a-InGaZnO4 at a low density of 4.75 g/cm³, In atom (bonded to 6 O at 2.13 to 2.43 Å), defect-free, melt-quenched sample 3
functional: HSE06 on r2SCAN geometries
remark: such values missed their lab check, which had only other elements; a learned potential made the glass; the sign means little, as η is near 1
¹¹⁵In quadrupolar coupling constant C_Q: 101 MHz

In2O3 with an amorphous structure, In atom (bonded to 5 O; 2.65 Å from the defect) at interstitial H (charge -1; as a hydroxyl; nearest metals In at 2.6 Å, In at 2.7 Å, In at 2.7 Å, In at 3.2 Å and In at 3.2 Å)
functional: r²SCAN
remark: such values missed their lab check, which had only other elements; a learned potential made the glass; it may ionize in a larger cell; metals trap two of the electrons, and in HSE06 such forms are almost never as stable as charge +1; includes a lasting rearrangement of the glass
¹¹⁵In quadrupolar coupling constant C_Q: -307 MHz
electric-field-gradient (EFG) asymmetry η: 0.08